With PET-OMat, in a cluster expansion on structures that the potential relaxed and DFT didn't, we obtain for Zn2Au4Pm (space group I4/mmm) (pair: Au Zn) (remark: or higher) an onset temperature of the fully disordered phase (ML-potential cluster expansion) of 4000 K.